r2SCAN, from the optical spectrum run on Na3GaV2O4 in R-3m finished: free-carrier plasma frequency ω_p = 3.98 eV
HSE06 run on GaSi2Se in P3m1 finished: calculated bandgap = 1.4 eV
r²SCAN run on LaBi3Ge3Se3S9 in Cc finished: largest eigenvalue of κ_lat (r2SCAN, phonon BTE, T = 300 K) = 0.41 W/(m·K)
HSE06 with spin-orbit coupling run on PbPoO3 in Cc finished: bandgap calculated using HSE06 with SOC = 2.66 eV, HSE06 spin-splitting energy ΔE at the VBM = 34 meV, HSE06 linear spin-splitting constant α_VBM = 0.44 eV Å, HSE06 Rashba fraction of the VBM spin texture = 48 %, single-axis spin fraction at the valence band edge in HSE06 = 99 %, overall proportion of VBM spin polarization along one axis from HSE06 = 99 %